Calculated properties

compound & symmetry & method & remark & result & lab value \\
\hline
rock-salt lithium chloride & - & revPBE & - & highest phonon at Γ with LO-TO splitting 371 cm⁻¹; LO phonon at Γ 371 cm⁻¹ & zone-centre LO phonon = 398 cm⁻¹ (derived from TO frequency and measured dielectric constants, Lyddane-Sachs-Teller relation) \\
zinc manganese oxide & I4$_{1}$/amd & PBE & - & highest phonon at Γ with LO-TO splitting 663 cm⁻¹ & - \\
covellite copper(II) sulphide & P6$_{3}$/mmc & OFR2 & the same as without the splitting, since it is a metal in OFR2 & highest phonon at Γ with LO-TO splitting 435 cm⁻¹ & - \\
cubic triiron tetraoxide & - & vdW-DF2 & the same as without the splitting, since it is a metal in vdW-DF2 & highest phonon at Γ with LO-TO splitting 571 cm⁻¹ & - \\